DFT results

r2SCAN ΔSCF run on 4H-carborundum, O in an interstitial position next to Cl incorporated on the C sublattice, 4H polytype, charge +3, on the C site with 4 Si at 1.88 to 1.90 Å, atom: Cl with 4 Si at 2.25 to 2.34 Å and 1 O at 2.55 Å, part of the defect (remark: such values missed their lab check, which had only other elements) finished: Cl 2p core-level binding energy shift relative to substitutional Cl on the C site in charge state +3 = -0.04 eV, Cl 2p initial-state CLS vs. Cl_C (q = +3) = -0.04 eV, final-state component of the Cl 2p CLS (vs. Cl_C with q = +3) = 0.00 eV